DFT results

Formula & Functional & Remark & Result \\
\hline
TiN(110)/Nb(110) interface & r2SCAN+rVV10 & - & interfacial cleavage energy 3.78 J/m^2; effective work of adhesion min(W_sep, 2γ_metal) 3.78 J/m^2; equilibrium contact angle 58.3 degrees; vertical distance across the interface 1.92 Å \\
Fm-3m Ag(100) on Fm-3m SrS(100) & r2SCAN+rVV10 & this method failed a lab check: work of separation & work of separation (WoS) 0.757 J/m^2 \\
tetragonal SnO2(110)/orthorhombic Pb3O4(100) & r2SCAN+rVV10 & - & work of separation (WoS) 0.920 J/m^2; minimum atom–atom distance between film and substrate 2.02 Å; dipole-induced potential shift at the interface 0.896 eV \\
tetragonal SnO2(100)/cubic CaO(100) & r2SCAN+rVV10 & - & work of separation (WoS) 0.524 J/m^2; minimum atom–atom distance between film and substrate 2.60 Å; dipole-induced potential shift at the interface 1.56 eV \\